DFT results

| Crystal | Case | Functional | Remark | Bader partial charge on the copper atom [e] | Total ligand charge from Bader analysis [e] | Outward shift of the Cu atom [Å] | Shortest bond length between the Cu atom and the surface [Å] | Number of bonds still linking the Cu atom to the surface |
|---|---|---|---|---|---|---|---|---|
| CuCl (110) | top Cu atom (originally bonded to 3 Cl) carrying 1 dmae (the surface has 1 Cl fewer; dmae = 2-dimethylaminoethoxide), 1.60 nm² cell | r²SCAN+rVV10 | the whole slab distorted, so it may not be the real surface | 0.64 | -0.51 | 0.26 | 2.18 | 1 |